{"formula": "4H-SiC", "case": "point defect Ir_{C}, 4H, C(k) site, q = -1, off-center Ir, no phonon-carrier scattering, orientational average", "xc": "HSE06 (partly with r2SCAN force constants) + T-matrix and Boltzmann transport", "remark": "the same calculation in r2SCAN missed its lab check on dopants that give free carriers; the defect's scattering is probably a little low; from a small supercell, whose images affect the defect strongly", "n_defect for a 10% reduction in κL at 300 K [cm⁻³]": 7.5e+17, "n_defect for a 50% reduction in κL at 300 K [cm⁻³]": 1.9e+19}